Computed values

Within DFT-r2SCAN, Mn5Ga (Cmmm) (+1% biaxial strain in the (001) plane) (remark: doubtful) is found to have a density of states within about 0.2 eV of the Fermi energy of 0.846 states/eV per atom, an electron spin polarization in an energy window around E_F of 22.76 % and a maximum local spin moment of 3.149 Bohr magnetons.
TiNbV2N4 (P4/mmm) (-2% biaxial strain in the (110) plane) was studied in GFN1-xTB (tight binding), where its E(ε) − E(0) equals 3.644 meV/atom and its half-trace of the in-plane stress tensor (compression negative) equals -5.289 GPa.
Within DFT-r2SCAN, MgAg2TeSe4 (Imma) (ε_biax = +1% in the (010) plane, all other strains zero) is found to have a theoretical bandgap energy of 0.00 eV.
Within DFT (LDA), indium gallium arsenide (InGaAs2) (P-4m2) (at the lattice parameters of InGaSb2) is found to have a theoretical bandgap energy of 0.00 eV. Measurements on unstrained Ga0.5In0.5As (alloy, F-43m) find a band gap of 0.75 eV.
barium carbide (Ba3C) (Cmme) was studied in DFT-r2SCAN, where its volume equals 41.8 Å³ per atom.
Ba4AsSe3 (Pm-3m) was studied in PET-MAD-S 1.6 (machine-learned potential) (remark: without LO-TO splitting), where its ω_max(Γ) equals 127 cm-1.
TiCoPtZn (F-43m) was studied in DFT-PBEsol (remark: not the ground state), where its bulk modulus K equals 197 GPa.
Within DFT-r2SCAN, nickel indium gallium nitride (Ni9In2GaN3) (P-3m1) is found to have a mass density of 8.700 g/cm3, an average distance from each atom to its closest neighbor of 2.059 Å, a unit-cell edge length a of 5.399 Å, a cell length c of 6.575 Å and a mean bond length between the Ni site and its 2 nearest neighbours of 1.906 Å.
Within DFT-PBEsol, Mg2SnSi2O8 (C2/m) is found to have a m_e* of 0.39 m_0.
Within r2SCAN+SOC, a sheet of TiS2 is found to have an E_vac − E_VBM of 6.07 eV.
carbon diselenide (Pa-3) was studied in r2SCAN+rVV10 (remark: doubtful: it includes the strain energy of another functional's geometry), where its formation enthalpy equals 0.69 eV per atom.
Within DFT-PBEsol, lithium gallium nitride (Ia-3) (-2% (110) biaxial strain) is found to have a lowest optical-branch frequency at the BZ center (negative for an imaginary mode) of 151.1 cm-1, a mean high-frequency relative permittivity of 5.097 and a zero-frequency electronic refractive index (directional average) of 2.258.
BYNO (Fm-3m) (uniaxial strain ε = +1% along [111]) was studied in DFT-PBEsol, where its E(ε) − E(0) equals 0.731 meV/atom and its σ_uniaxial (tensile > 0) equals 1.671 GPa.
Within DFT-PBEsol, magnesium aluminum oxide (MgAl10O16) (R3m) (uniaxial strain ε = -0.8% along [1-100]) is found to have an E(ε) − E(0) of 0.642 meV/atom and a σ_uniaxial (tensile > 0) of -2.470 GPa.
Within GFN1-xTB (tight binding), Si7C5Ge2 (R3m) (under 4 GPa pressure) is found to have a volume of 14.0 Å³ per atom.
TiSnO4 (I-4m2) was studied in DFT-HSE06 (remark: doubtful: it includes the strain energy of another functional's geometry), where its formation enthalpy equals -2.42 eV per atom.
Within DFT-r2SCAN, neptunium palladium silicide (NpPd2Si2) (I4/mmm) (+1.2% (110) biaxial strain) (remark: not the ground state; doubtful: the result may have an error that comes from the set-up or the analysis) is found to have a maximum local spin moment of 3.672 Bohr magnetons.
EuZnSbF (P4/nmm) was studied in HSE03, where its net spin moment equals 1.75 μB/atom.
InTaO4 (Cmcm) was studied in DFT-r2SCAN, where its Debye temperature derived from elastic moduli equals 319.8 K.
Ta2CrMo intermetallic (P4/mmm) was studied in MACE-MPA-0 (machine-learned potential), where its lowest optical-branch frequency at the BZ center (negative for an imaginary mode) equals 126.3 cm-1.
Within DFT-r2SCAN, RhCo3Ni2Ga6 intermetallic (I4/mmm) (-1.5% (110) biaxial strain) is found to have a unit-cell edge length a of 4.110 Å, a cell length c of 17.20 Å, a mass density of 9.326 g/cm3, an average distance from each atom to its closest neighbor of 2.498 Å, a shortest center-to-vertex distance in the Co coordination polyhedron of 2.492 Å and a longest Co–neighbour distance in the first coordination sphere of 2.530 Å.
Within DFT-r2SCAN, Pb4SSeTe2 (C2) (remark: doubtful) is found to have a reciprocal of the direction-averaged inverse hole effective mass of 0.138 m_0.
Within rev-vdW-DF2, HfZrTaNbSn2 (Ama2) (remark: doubtful: it includes the strain energy of another functional's geometry) is found to have a formation enthalpy of -0.33 eV per atom.
CrMn2Fe intermetallic (Fm-3m) was studied in DFT-r2SCAN (remark: doubtful), where its volume equals 12.6 Å³ per atom.
FePt2Co intermetallic (Pmmm) was studied in PBEsol+SOC, where its density of states within about 0.2 eV of the Fermi energy equals 1.036 states/eV per atom, its maximum local spin moment equals 2.896 Bohr magnetons and its max. abs. orbital moment on a single atom equals 0.075 Bohr magnetons.
Fe4CoPd2Ni intermetallic (I4/mmm) (ε_biax = +2.4% in the (001) plane, all other strains zero) was studied in DFT-PBEsol, where its E(ε) − E(0) equals 17.82 meV/atom and its half-trace of the in-plane stress tensor (compression negative) equals 9.399 GPa.
PbHg2SSe2 (Cmc21) was studied in HSE12s, where its theoretical E_g (direct) equals 2.131 eV and its reciprocal of the direction-averaged inverse hole effective mass equals 0.776 m_0.
SrB2O3F2 (P31m) was studied in DFT-r2SCAN (remark: doubtful), where its reciprocal of the direction-averaged inverse hole effective mass equals 1.981 m_0.
C18H14O2Se2 (P-1) was studied in PBEsol+D3 (remark: doubtful: it includes the strain energy of another functional's geometry), where its formation enthalpy equals 0.09 eV per atom.
Within r2SCAN-L, tantalum molybdenum sulfide (TaMo3S8) (Imm2) is found to have a density of states within about 0.4 eV of the Fermi energy of 0.268 states/eV per atom.
NbPt5Cu2 intermetallic (I4/mmm) was studied in PET-OMAD-S (machine-learned potential), where its lowest optical-branch frequency at the BZ center (negative for an imaginary mode) equals 87.43 cm-1.
Within DFT-PBEsol, cesium potassium arsenide (CsKAs3) (Fmmm) is found to have a formation enthalpy of -0.39 eV per atom.